DFT results

When the gas-phase reaction Al(CH3CH(CH2)CH3)Cl2 → Al(CH3CHCH2)Cl2 + CH3 is calculated with a collision-limit estimate on r2SCAN-D4//PBE0-D3(BJ) with Lindemann falloff (remark: not checked against measurements), the log10 of the upper limit to the rate constant in s⁻¹ at 300 °C in 100 Pa of N₂ is -7.5.